Simulation summary

C on O's site near the interface of amorphous SiO2 on β-Ga2O3(-201), β-Ga₂O₃, 3.2 Å from interface 1 | hybrid DFT (HSE06) (remark: one site in one model; a metastable level; includes a wider rearrangement of the stack; an unsure charge correction; its depth differs with its charge; this method missed its lab check) | (+6/+5) charge transition level above the VBM of β-Ga₂O₃: 3.70 eV
V_O–NH complex near the a-Al₂O₃/β-Ga₂O₃(2̄01) interface, β-Ga₂O₃, 1.1 Å from interface 1 | DFT (r2SCAN) (remark: one site in one model; the passivant doesn't stay bonded at the defect; includes a wider rearrangement of the stack; the same calculation in HSE06 missed its lab check) | (+2/0) charge transition level above the VBM of β-Ga₂O₃: 0.66 eV